Calculated properties

[PBEsol] BaBiO3 (barium bismuth oxide) (No. 2): DOS within ~0.4 eV of EF = 0.083 states/eV per atom
[HSE06] MoAl5 (No. 182), Ag on the Mo site (Ag(Mo)), substitution level 1/6: DOS within ~0.4 eV of EF = 0.223 states/eV per atom
[SCAN] GaSi3C3N (No. 6) (remark: doubtful: it includes the strain energy of another functional's geometry): E_f = -0.39 eV atom⁻¹
[HSE06] InAl2As2Sb(100) (No. 119), d_slab = 10.6 Å: surface energy σ = 0.64 J m⁻²